Computed values

amorphous In-Zn oxide (In:Zn = 2:1), O atom (bonded to 3 In and 1 Zn; 3.99 Å from the defect) at interstitial H (charge +1; as a hydroxyl; nearest metals Zn at 2.4 Å, In at 2.6 Å, In at 2.7 Å, In at 2.7 Å and Zn at 3.0 Å) by LAK on r²SCAN geometries (remark: such values missed their lab check; a learned potential made the glass; includes a lasting rearrangement of the glass) => electric quadrupole coupling constant C_Q of the O-17 nucleus -3.05 MHz
amorphous In-Ga-Zn-O (In:Ga:Zn = 10:1:1), O atom (neighbours In at 2.12 Å (which has 5 O), In at 2.12 Å (4 O), In at 2.16 Å (5 O); 2.52 Å from the defect) at an O vacancy holding one H (charge +1; as H on metal; the missing O was bonded to 4 In; nearest metals In at 2.1 Å, In at 2.1 Å, In at 2.5 Å, In at 2.9 Å and Zn at 3.7 Å) by DFT-r2SCAN (remark: such values missed their lab check; a learned potential made the glass) => electric quadrupole coupling constant C_Q of the O-17 nucleus 5.19 MHz, EFG tensor asymmetry 0.46
amorphous In-Zn-O with In:Zn = 5:1, O atom (bonded to 3 In and 1 Zn; 3.65 Å from the defect) at an O vacancy (charge +2; the missing O was bonded to 2 In and 1 Zn; nearest metals Zn at 2.3 Å, In at 2.3 Å, In at 2.5 Å, Zn at 3.0 Å and Zn at 3.1 Å) by LAK on r²SCAN geometries (remark: such values missed their lab check; a learned potential made the glass) => electric quadrupole coupling constant C_Q of the O-17 nucleus -1.07 MHz
amorphous In-Ga-Zn oxide (In:Ga:Zn = 3:1:1), O atom (neighbours Zn at 1.95 Å (which has 4 O), In at 2.11 Å (5 O), In at 2.15 Å (5 O); 2.57 Å from the defect) at interstitial H (charge -1; as H on metal; nearest metals In at 1.8 Å, In at 2.3 Å, In at 2.7 Å, In at 3.0 Å and Ga at 3.2 Å) by DFT-r2SCAN (remark: such values missed their lab check; a learned potential made the glass; usually not the lowest form at this charge) => electric quadrupole coupling constant C_Q of the O-17 nucleus 4.23 MHz, EFG tensor asymmetry 0.85
amorphous In-Zn oxide (In:Zn = 1:2), O atom (bonded to 4 Zn at 1.95 to 2.04 Å), defect-free, quenched sample 5 by r²SCAN with semicore states (remark: such values missed their lab check; a learned potential made the glass) => electric quadrupole coupling constant C_Q of the O-17 nucleus 2.80 MHz
amorphous In-Ga oxide (In:Ga = 1:2), O atom (bonded to 3 In and 1 Ga; to 2 In and 1 Ga without the defect; 2.84 Å from the defect) at an O vacancy with one H 3.6 Å away (charge -1; as H on metal; the missing O was bonded to 1 In and 2 Ga; the metals nearest to the vacant site are In at 1.5 Å, Ga at 1.7 Å, In at 2.5 Å, Ga at 3.0 Å and Ga at 3.3 Å) by HSE06 on r²SCAN geometries (remark: such values missed their lab check; a learned potential made the glass; metals trap two of the electrons, and in HSE06 such forms are almost never as stable as charge +1) => electric quadrupole coupling constant C_Q of the O-17 nucleus -1.68 MHz
amorphous In-Zn oxide (In:Zn = 1:1), O atom (bonded to 4 Zn; 2.72 Å from the defect) at interstitial H (charge -1; as H on metal; nearest metals Zn at 1.6 Å, In at 1.9 Å, Zn at 2.2 Å, In at 3.2 Å and In at 3.2 Å) by LAK on r²SCAN geometries (remark: such values missed their lab check; a learned potential made the glass; usually not the lowest form at this charge) => electric quadrupole coupling constant C_Q of the O-17 nucleus 2.63 MHz
amorphous In-Zn-O with In:Zn = 1:5, O atom (bonded to 1 In and 3 Zn at 1.97 to 2.15 Å), quenched structure 5, no defects by LAK on r²SCAN geometries (remark: such values missed their lab check; a learned potential made the glass) => electric quadrupole coupling constant C_Q of the O-17 nucleus -2.06 MHz
amorphous In-Ga-Zn-O (In:Ga:Zn = 4:1:1), O atom (bonded to 2 In and 1 Ga; 3.02 Å from the defect) at interstitial H (charge -1; as H on metal; nearest metals Zn at 1.7 Å, In at 1.9 Å, In at 3.1 Å, Zn at 3.2 Å and In at 3.2 Å) by HSE06 on r²SCAN geometries (remark: such values missed their lab check; a learned potential made the glass; usually not the lowest form at this charge) => electric quadrupole coupling constant C_Q of the O-17 nucleus 5.76 MHz
amorphous In-Ga-Zn-O (In:Ga:Zn = 1:1:2), O atom (bonded to 3 In and 1 Zn; 2.89 Å from the defect) at interstitial H (charge -1; as a hydroxyl; nearest metals Zn at 2.4 Å, In at 2.6 Å, In at 2.7 Å, Ga at 2.9 Å and Zn at 2.9 Å) by DFT-r2SCAN (remark: such values missed their lab check; a learned potential made the glass; it may ionize in a larger cell; metals trap two of the electrons, and in HSE06 such forms are almost never as stable as charge +1; includes a lasting rearrangement of the glass) => electric quadrupole coupling constant C_Q of the O-17 nucleus -2.08 MHz, EFG tensor asymmetry 0.36
amorphous In-Ga-Zn-O (In:Ga:Zn = 1:4:1), O atom (bonded to 3 Ga and 1 Zn; 2.84 Å from the defect) at interstitial H (charge +1; as a hydroxyl; nearest metals Zn at 2.5 Å, Ga at 2.6 Å, In at 2.6 Å, Ga at 2.8 Å and Ga at 2.8 Å) by LAK on r²SCAN geometries (remark: such values missed their lab check; a learned potential made the glass; includes a lasting rearrangement of the glass) => electric quadrupole coupling constant C_Q of the O-17 nucleus 1.96 MHz
amorphous In-Ga-Zn-O (In:Ga:Zn = 2:3:1), O atom (bonded to 1 In and 2 Ga; 2.64 Å from the defect) at interstitial H (charge -1; as H on metal; nearest metals Ga at 1.6 Å, In at 1.9 Å, Ga at 2.9 Å, In at 3.3 Å and Ga at 3.4 Å) by HSE06 on r²SCAN geometries (remark: such values missed their lab check; a learned potential made the glass; usually not the lowest form at this charge; includes a lasting rearrangement of the glass; the sign means little, as η is near 1) => electric quadrupole coupling constant C_Q of the O-17 nucleus -6.64 MHz
amorphous In-Ga-O with In:Ga = 2:1, O atom (bonded to 2 In and 2 Ga at 1.84 to 2.52 Å), quenched structure 8, no defects by r²SCAN with semicore states (remark: such values missed their lab check; a learned potential made the glass) => electric quadrupole coupling constant C_Q of the O-17 nucleus -3.93 MHz
amorphous In-Ga-O with In:Ga = 1:1, O atom (bonded to 3 In and 1 Ga; to 2 In and 1 Ga without the defect; 3.29 Å from the defect) at interstitial H (charge +1; as a hydroxyl; nearest metals Ga at 2.3 Å, Ga at 2.5 Å, In at 2.7 Å, In at 2.8 Å and Ga at 3.3 Å) by LAK on r²SCAN geometries (remark: such values missed their lab check; a learned potential made the glass; includes a lasting rearrangement of the glass) => electric quadrupole coupling constant C_Q of the O-17 nucleus 1.88 MHz
amorphous In-Ga-Zn-O (In:Ga:Zn = 5:1:6), O atom (bonded to 2 In and 1 Zn; 1.87 Å from the defect) at interstitial H (charge -1; as a hydroxyl; nearest metals Zn at 2.3 Å, Zn at 2.6 Å, In at 2.7 Å, In at 2.9 Å and In at 2.9 Å) by DFT-r2SCAN (remark: such values missed their lab check; a learned potential made the glass; it may ionize in a larger cell; metals trap two of the electrons, and in HSE06 such forms are almost never as stable as charge +1; includes a lasting rearrangement of the glass) => electric quadrupole coupling constant C_Q of the O-17 nucleus 4.05 MHz, EFG tensor asymmetry 0.67
amorphous Ga-Zn-O with Ga:Zn = 1:2, O atom (bonded to 1 Ga and 2 Zn; 3.09 Å from the defect) at interstitial H (charge -1; as a hydroxyl; nearest metals Zn at 2.4 Å, Zn at 2.5 Å, Ga at 2.6 Å, Zn at 2.7 Å and Ga at 3.2 Å) by HSE06 on r²SCAN geometries (remark: such values missed their lab check; a learned potential made the glass; the structure isn't a minimum in HSE06; metals trap two of the electrons, and in HSE06 such forms are almost never as stable as charge +1; includes a lasting rearrangement of the glass) => electric quadrupole coupling constant C_Q of the O-17 nucleus 3.51 MHz